Computed values

[GAM] Ba2Sr4Ni2SO7 in P-1 (remark: doubtful: it includes the strain energy of another functional's geometry): excess enthalpy over a mechanical mixture of C2/c BaSr2NiO4 and C2/c BaSr2NiS4 = 33.59 meV per atom
[HSE06] BaNiOS3Sr2 in C2/c (remark: doubtful: the cell and its end members may not have kept one structure): excess enthalpy over a mechanical mixture of C2/c BaSr2NiO4 and C2/c BaSr2NiS4 = 134.4 meV per atom